PET-OMat-S (machine-learned potential) run on CuAgO (space group Cmcm) (remark: doubtful: the cell and its end members may not have kept one structure) finished: mixing energy relative to Cu2O and Ag2O in the Cmcm structure = -72.86 meV atom⁻¹